First-principles data

low-density amorphous structure of InGaZnO₄ at 5.53 grams per cubic centimetre, In atom (with a share of the trapped electrons; neighbours O at 2.22, 2.23 and 2.26 Å; H at 1.82 Å; nearest metal In at 2.84 Å; 1.82 Å from the defect) at an O vacancy holding one H (charge -1; as H on metal; the missing O was bonded to 4 In; nearest metals In at 1.9 Å, In at 2.0 Å, In at 2.5 Å, In at 2.7 Å and Ga at 3.6 Å)
functional: r2SCAN
remark: not checked against measurements; a learned potential made the glass; metals trap two of the electrons, and in HSE06 such forms are almost never as stable as charge +1; includes a lasting rearrangement of the glass; without the cell's charged background, about 0.2 eV higher per unit of positive charge; with the core hole its sign may differ
ΔEB(In 1s, initial state) with respect to the pristine-film In average: 0.34 eV
initial-state In 1s core-level binding energy shift relative to the same atom in the defect-free structure: -0.07 eV